Calculated properties

Compound, Symmetry, Method, Computed direct band gap [eV]
ordered Mg0.25Cd0.5Zn0.25S, P-42m, GAM, 2.034